Simulation summary

| Crystal | Space group | System | Method | Remark | Result |
|---|---|---|---|---|---|
| gaseous InMe2(OAc) | - | name: (acetato)dimethylindium | G0W0@ωB97X-D3(BJ)//ωB97X-D3(BJ) | not checked against measurements | binding energy of occupied level 14, counted from the highest, with levels of like energy grouped 23.9 eV; binding energy of occupied level 15, counted from the highest, with levels of like energy grouped 24.1 eV; binding energy of occupied level 16, counted from the highest, with levels of like energy grouped 24.2 eV; binding energy of occupied level 17, counted from the highest, with levels of like energy grouped 24.4 eV; binding energy of occupied level 18, counted from the highest, with levels of like energy grouped 29.9 eV; binding energy of occupied level 19, counted from the highest, with levels of like energy grouped 32.9 eV |
| titanium monocarbide | #225 | Cl bound to the C vacancy | RPBE on rescaled r2SCAN geometries | not checked against measurements; the lowest interstitial has a host atom off its site, which may take a high barrier to reach | log10 of the vacancy-to-host-atom ratio at which half of the chlorine is trapped at 100 °C -46.1; log10 of the vacancy-to-host-atom ratio at which half of the chlorine is trapped at 400 °C -24.9; log10 of the vacancy-to-host-atom ratio at which half of the chlorine is trapped at 800 °C -15.1 |